According to DFT-HSE06, substitutional H on the S site in freestanding 1T-HfS2 monolayer (remark: such sites, shapes and spins missed their lab check) has a total spin magnetisation (q = +1) of 0.0 μB, a separation between the H atom and its closest neighbour, Hf, for q = +1 of 2.29 angstrom and a Bader charge of the H atom in charge state +1 of -0.65 e.
According to RPBE ΔSCF on r2SCAN+rVV10 geometries, an O atom (in C2H3O; bonded to C, and to Ir of the surface) of reacted acetic acid (split into C2H3O (on Ir and O) and OH (on Ir)) on Ir(111)-(2×2) with 0.25 ML of O in fcc sites (coverage 0.98 per nm²) (remark: other products may be lower) has an O 1s core-level binding energy (CLBE, Fermi-level reference, aligned to one measured peak) of 531.22 eV.
According to PBE0-D3(BJ), the gas-phase reaction CoCp(CO)(PEt3) → CoCp(CO) + PEt3 has a Co-L bond length in the reactant (L = leaving ligand, bound through P) of 2.121 angstrom, a summed Wiberg-Mayer bond order to the departing ligand of 0.64, a relaxed stretching force constant of the bond being broken of 205 N/m, a q_Bader(LG), reactant (LG = leaving group) of 0.26 e and an electronic dissociation energy to unrelaxed fragments of 176 kJ mol⁻¹.
At the r2SCAN+rVV10//rev-vdW-DF2 level, Al(N(CH3)2)F(ads) on RuAl(100) (Al-terminated) (remark: the same calculation in rev-vdW-DF2 missed its lab check) shows a formation energy referenced to solid Al and gas-phase CH4, NH3, HF and H2 of -0.97 eV.
According to transition-state theory on optB88-vdW//r2SCAN+rVV10, the reaction RuO4 → RuO3* + O* at a full inhibitor layer of ethanol (bound by EtOH → C2H5O* + ½ H2; 5.7 per nm²) on bare (0001) face of ruthenium (1.57 nm² cell, gas at 10 Pa) (remark: not checked against measurements; a higher saddle may lie on the way; from a constrained structure, not a true saddle; its electronic state is in doubt; the adsorbed precursor is ionized, so this holds only at about one per cell; the inhibitors move aside, over an unknown barrier; with estimated vibrations) has a log10 of the site-normalized net reaction rate in s⁻¹ at 150 °C, with competing channels neglected of 4.3, a log10 of the site-normalized net reaction rate in s⁻¹ at 250 °C, with competing channels neglected of 4.3 and a log10 of the site-normalized net reaction rate in s⁻¹ at 350 °C, with competing channels neglected of 4.2.
According to one-shot HSE06 on r2SCAN+rVV10 orbitals and geometries, a free-standing (01-12) film of 4 cation layers cut from α (corundum, R-3c) Ga2O3 (indexed on a 5.0 × 5.0 × 13.4 Å cell, bare) (remark: this method missed its lab check; the k-mesh can miss a band edge) has a bulk-referenced ionization potential (average of the two surfaces) of 7.98 eV.
According to DFT-r2SCAN, a Zn atom (neighbours O at 1.78, 1.79 and 2.34 Å; nearest metal In at 2.96 Å; 2.69 Å from the defect) at an O vacancy (charge +1; the missing O was bonded to 2 In and 1 Zn; nearest metals In at 2.0 Å, In at 2.5 Å, Zn at 2.7 Å, Ga at 3.3 Å and In at 3.6 Å) in low-density a-InGaZnO4 model with ρ = 4.75 g·cm⁻³ (remark: not checked against measurements; a learned potential made the glass; the isotropic part lacks core polarization; this form is never the stable one in HSE06) has a ⁶⁷Zn isotropic hyperfine parameter A_iso of -31.3 MHz, a principal ⁶⁷Zn HFCC (smallest in magnitude) of -25.8 MHz, a ⁶⁷Zn hyperfine coupling Ayy (intermediate-magnitude principal value) of -29.5 MHz and a principal ⁶⁷Zn HFCC (largest in magnitude) of -38.6 MHz.
At the ωB97X-D3(BJ) level, gaseous RhCp(CO)(PMe3)⁺ (doublet, cation of: carbonyl(cyclopentadienyl)(trimethylphosphine)rhodium) shows a Hirshfeld spin population on the carbonyl ligand of 0.06 and a Hirshfeld spin population of coordinated trimethylphosphine of 0.05.